Simulation summary

HSE06 ΔSCF on r2SCAN+rVV10 geometries run on fluorinated w-ZnO(10-10), 11.9 F nm⁻², O atom (bonded to H and C; donating an H bond to O) of intact adsorbed acetylacetone (enol), areal coverage of 0.75 per square nanometer (remark: not checked against measurements; the surface is metastable, as it has a lower form; at best metastable, as a reacted form is lower; a bond of the surface opens) finished: core-electron binding-energy shift of O 1s relative to O bonded to H and C in Hacac vapour = 1.54 eV
DFT-PBEsol run on α-cristobalite SiO2(101) with 4.9 single silanols per nm², band of the Zn-C stretch of CH2 bonded to C and Zn (one mode per cell) at the reacting site after the step O-SiMe3* + ZnEt2 → O-ZnEt* + SiMe3Et (earlier: SiMe3(NMe2) binds at O-H and loses NMe2 as HNMe2), 1.6 nm² cell (remark: not checked against measurements; the product may have lower forms; less sure, as it couples to atoms that were held; rough, from few k-points) finished: integrated IR absorption intensity per cell, summed over both in-plane polarisations = 0.1 km/mol
RPBE on rescaled r2SCAN geometries run on trinickel aluminide (Ni3Al) (Pm-3m), He trapped at a vacancy of Al (remark: not checked against measurements; run without spin, though r2SCAN would give the crystal moments) finished: log10 of the vacancy concentration per host atom required to trap 50% of the He at 100 °C = -36.5, log10 of the vacancy concentration per host atom required to trap 50% of the He at 400 °C = -20.2, log10 of the vacancy concentration per host atom required to trap 50% of the He at 800 °C = -12.7
DFT-r2SCAN run on amorphous phase of In-Ga-Zn-O with 1:1:4 cation stoichiometry, Zn atom (bonded to 5 O; 2.43 Å from the defect) at interstitial H (charge +1; as a hydroxyl; nearest metals Zn at 2.4 Å, Zn at 2.4 Å, Zn at 2.4 Å, Zn at 2.6 Å and In at 2.7 Å) (remark: such values missed their lab check; a learned potential made the glass; includes a lasting rearrangement of the glass) finished: C_Q(⁶⁷Zn) = 22.2 MHz, EFG asymmetry parameter η = 0.73
DFT-r2SCAN run on rutile titanium dioxide, point defect As_O (remark: this charge state isn't settled) finished: Bader charge of the As atom in charge state +7 = 2.89 e
r2SCAN ΔSCF on r2SCAN+rVV10 geometries run on Si(100)-(2×1) with the dangling bond of every dimer atom saturated by one H, C atom (in C8H18N2Ni; bonded to 3 H and C; C-C 1.50 Å) of the adsorbed product of the step Si-H* + Ni(iPr-amd)2 → Si-Ni(iPr-amd)* + HiPr-amd (iPr-amd = N,N'-diisopropylacetamidinato), areal coverage of 0.85 per square nanometer (remark: its lab check passed, but had no case like this; the product may have lower forms) finished: C 1s binding energy (referenced to the vacuum level of the adsorbate-free surface, calibrated to one measured line) = 290.49 eV
r2SCAN+rVV10 run on Zn_6 on clean InP(110), no reaction with the surface (remark: this method missed its lab check; the flat form isn't level) finished: total energy difference, heaped or upright configuration minus flat-lying configuration = 0.04 eV
PBEsol on r2SCAN+rVV10 geometries run on perovskite CaTiO3 with 4 Sr for Ca and 4 Hf for Ti in 8 formula units, one quasi-random cell, stress-free, space group P1, pseudocubic axes a ≤ b ≤ c (remark: not checked against measurements) finished: average titanium Born charge along a = 6.29 e, average Born effective charge of Ti along the b axis = 5.94 e, average Born effective charge of Ti along the c axis = 5.52 e, average hafnium Born charge along a = 5.93 e, average Born effective charge of Hf along the b axis = 5.95 e, average Born effective charge of Hf along the c axis = 5.83 e